[HSE06] Ca4P2HBr [R-3m]: computed E_gap = 2.25 eV
[PBEsol+DMFT] HgMn3S4 [Pmm2], at the lattice parameters of Cd3HgS4: computed E_gap = 1.53 eV
[MS0] Ge2In2NY2 [I4/mmm]: computed E_gap = 0.00 eV
[MGGAC] Ti2Tl3 [Fdd2], applied [001]–[010] shear of +3.6%: computed E_gap = 0.00 eV